Simulation summary

hexagonal close-packed Tc, at a pressure of 5 GPa
functional: SCAN
electronic DOS in a window of about ±0.2 eV centered on the Fermi energy: 0.935 states/eV per atom
Fermi velocity averaged over the Fermi surface: 5.555 10⁵ m/s

YSi2 (No. 191)
functional: LDA+SOC
electronic DOS in a window of about ±0.2 eV centered on the Fermi energy: 0.579 states/eV per atom
Fermi velocity averaged over the Fermi surface: 6.959 10⁵ m/s